Calculated properties

## barium calcium tantalum oxide Ba2CaTa2O8 (R-3m)
MS-B86bl results
remark: doubtful: the cell and its end members may not have kept one structure
alloy formation enthalpy from the R-3m parent compounds Ba3Ta2O8 and Ca3Ta2O8: 41.67 meV per atom

## barium calcium tantalum oxide BaCa2Ta2O8 (R3m)
WC results
remark: doubtful: the cell and its end members may not have kept one structure
alloy formation enthalpy from the R-3m parent compounds Ba3Ta2O8 and Ca3Ta2O8: 62.80 meV per atom